First-principles data

compound & symmetry & case & functional & result \\
\hline
(0001) Ti3Se4 surface & P63/m & 8.9 Å thick layer & DFT (PBE) & mean nearest-neighbour (NN) spacing 2.501 angstrom; slab thickness between the outermost nuclei 7.944 angstrom; shortest interatomic distance 2.432 angstrom \\
WTa & - & (100) slab, about 8 Å thick, with niobium in place of the outermost tantalum & DFT (PBE) & mean nearest-neighbour (NN) spacing 2.695 angstrom; height difference Δz between the highest and lowest atoms 6.355 angstrom; nearest-neighbor distance between a substituted site and the rest of the film 2.737 angstrom \\
(110) zincblende InSb surface & - & 6.9 Å thick layer & DFT (r2SCAN) & mean nearest-neighbour (NN) spacing 2.836 angstrom; slab thickness between the outermost nuclei 5.180 angstrom; shortest interatomic distance 2.823 angstrom \\
NiMoP2 & P63/mmc & (11-20) surface, 8.3 Å film & DFT (PBEsol) & mean nearest-neighbour (NN) spacing 2.259 angstrom; slab thickness between the outermost nuclei 6.784 angstrom; shortest interatomic distance 2.165 angstrom \\
YAs & - & (001) slab, about 12 Å thick, with lutetium in place of the outermost yttrium & DFT (PBE) & mean nearest-neighbour (NN) spacing 2.846 angstrom; height difference Δz between the highest and lowest atoms 8.858 angstrom; nearest-neighbor distance between a substituted site and the rest of the film 2.775 angstrom \\
(11-20) Al2SrSi2 surface & P-3m1 & 4.2 Å thick layer & DFT (PBEsol) & mean nearest-neighbour (NN) spacing 2.587 angstrom; slab thickness between the outermost nuclei 2.376 angstrom; shortest interatomic distance 2.449 angstrom \\
(11-20) In5PAs3Sb surface & R3m & 4.3 Å thick layer & DFT (PBEsol) & mean nearest-neighbour (NN) spacing 2.584 angstrom; slab thickness between the outermost nuclei 3.234 angstrom; shortest interatomic distance 2.485 angstrom \\
(10-10) delafossite InCuO2 surface & R-3m & 3.9 Å thick layer & DFT (PBE) & mean nearest-neighbour (NN) spacing 1.880 angstrom; slab thickness between the outermost nuclei 3.144 angstrom; shortest interatomic distance 1.744 angstrom \\
In3Al2AsSb4 & R3m & (11-20) surface, 8.9 Å film & DFT (PBEsol) & mean nearest-neighbour (NN) spacing 2.669 angstrom; slab thickness between the outermost nuclei 7.682 angstrom; shortest interatomic distance 2.469 angstrom \\
MnCoPtNi & Pmm2 & (110) surface, 8.5 Å film & DFT (PBEsol) & mean nearest-neighbour (NN) spacing 2.463 angstrom; slab thickness between the outermost nuclei 6.678 angstrom; shortest interatomic distance 2.424 angstrom \\
(110) MoTiSi2 surface & P21/m & 9.2 Å thick layer & DFT (PBEsol) & mean nearest-neighbour (NN) spacing 2.452 angstrom; slab thickness between the outermost nuclei 7.727 angstrom; shortest interatomic distance 2.371 angstrom \\
MnFe5 & C2/m & (100) surface, 13.6 Å film & DFT (PBEsol) & mean nearest-neighbour (NN) spacing 2.365 angstrom; slab thickness between the outermost nuclei 12.30 angstrom; shortest interatomic distance 2.291 angstrom \\